DFT results

MnCo2In3 (Cmmm)
functional: SevenNet-l3i5 (machine-learned potential)
formation energy per atom: 0.01 eV per atom

Be2F3I (Cm)
functional: HSE06+D3
volume: 20.2 Å³/atom

NbVCl6 (I4/mmm)
functional: HSE06
remark: not the ground state
maximum local spin moment: 2.591 Bohr magnetons

NbV3CN3 (P3m1), constrained to the NbW3CN3 lattice
functional: r²SCAN
⟨dNN⟩: 2.163 Å
average distance from the V site to its 6 nearest neighbors: 2.168 Å

L21 HfPd2In
functional: r2SCAN-L
volume: 17.7 Å³/atom

SnPb5Si2 (Amm2)
functional: HSE06
formation energy per atom: 0.34 eV per atom

ordered Hf0.75Zr0.25C (Pm-3m)
functional: GGA-PBEsol
electronic density of states near the Fermi level (within about 0.4 eV): 0.148 states/eV per atom
Hill-averaged shear modulus GH: 187.2 GPa
polycrystalline Young's modulus (Hill): 449.6 GPa
maximum phonon frequency at Γ (simulation cell): 575.9 cm-1
mixing energy relative to ZrC and HfC in the Fm-3m structure: 3.406 meV/atom
Poisson's ratio from the Hill-averaged bulk and shear moduli: 0.201

VFeF6 (R-3), -2% biaxial strain in the (0001) plane
functional: GGA-PBEsol
magnetic moment: 0.38 Bohr magnetons per atom

PbGaAlSe4 (P4/nbm)
functional: r²SCAN
formation energy per atom: -0.82 eV per atom

Rb3Cr3TeS5 (Cm)
functional: HSE06
volume: 23.1 Å³/atom

MAX-phase Ta2GaC, +2.4% strain applied along the [1-100] axis
functional: GGA-PBEsol
remark: without LO-TO splitting
maximum zone-center phonon frequency (no LO-TO splitting): 690 cm-1

ScTaN2O (Pmc21)
functional: GGA-PBEsol
volume: 11.9 Å³/atom